First-principles data

cubic cobalt gallium oxide CoGa<sub>2</sub>O<sub>4</sub> [Fd-3m]; r2SCAN+U; bulk modulus 197 GPa
rhombohedral Ca-Au-Bi compound Ca<sub>2</sub>Au<sub>10</sub>Bi<sub>3</sub> [R3m]; r2SCAN+rVV10; bulk modulus 109 GPa
pyrite-type NiS<sub>2</sub> [Pa-3]; r2SCAN meta-GGA; bulk modulus 94 GPa [experiment: bulk modulus = 109 GPa (vaesite, isothermal, linear P-V fit to 4 GPa, static compression)]
trigonal Ge<sub>6</sub>N<sub>4</sub>O<sub>9</sub>Sr<sub>3</sub> [P3]; r2SCAN meta-GGA; bulk modulus 72 GPa